Computed values

Calculations on Cd2Zn2S3Te (P3m1) with Stillinger-Weber (force field) yield a bulk modulus of 84 GPa.

Calculations on PbSnO3 (Pm-3m) (lattice parameters set to PbTiO3 values) with PBE yield a bulk modulus of 234 GPa.